DFT results

compound, space group, case, functional, change of the cell's net moment with one N atom added [μB]
rhombohedral GaCu₂Sr, "R3̄m, rhombohedral", interstitial N (Nᵢ), r²SCAN, 0.00
orthorhombic GaCa₄, "Pbcm, orthorhombic", interstitial N (Nᵢ), r²SCAN, -2.62
orthorhombic CoTh₃, "Pnma, orthorhombic", interstitial N (Nᵢ), r²SCAN, 0.00
cubic GaCu₂Sc₃, "Fd3̄m, cubic", interstitial N (Nᵢ), r²SCAN, 0.00